At the r²SCAN level, the Si-site B impurity in the amorphous overlayer of Ti$_{0.33}$(Si,Ge)0.67/Si$_{0.5}$Ge$_{0.5}$ contact sample #3 (site #2, neighbors Ti ×2, Ge ×3, Si ×1) shows a V$_{doped}$ − V$_{undoped}$ of -9.35 Å3, a residual energy E$_{res}$ after removing the dopant of 0.0014 eV and an absolute value of the volume change that persists after the dopant is removed of 0.099 Å3. At the r²SCAN level, Ga substituting for Ge in plane 5 (site 3, 1 Ge and 3 Si neighbors) at the a-Ti$_{0.50}$(Si,Ge)0.50/Si$_{0.5}$Ge$_{0.5}$ interface, sample 4 shows a V$_{doped}$ − V$_{undoped}$ of -1.98 Å3, a residual energy E$_{res}$ after removing the dopant of 0.0010 eV and an absolute value of the volume change that persists after the dopant is removed of 0.90 Å3. At the r²SCAN level, the arsenic atom replacing silicon at film site 11, with 4 titanium and 3 silicon neighbours, in wide sample 5 of an amorphous Ti$_{0.50}$Si$_{0.50}$ contact to silicon shows a V$_{doped}$ − V$_{undoped}$ of 3.76 Å3, a residual energy E$_{res}$ after removing the dopant of 0.00017 eV and an absolute value of the volume change that persists after the dopant is removed of 0.35 Å3. At the r²SCAN level, boron incorporated interstitially in an amorphous Ti$_{0.50}$Si$_{0.50}$ film contacting Si (site 3 of sample 1, with 1 titanium and 3 silicon neighbors) shows a V$_{doped}$ − V$_{undoped}$ of 1.66 Å3, a residual energy E$_{res}$ after removing the dopant of 0.00045 eV and an absolute value of the volume change that persists after the dopant is removed of 0.035 Å3.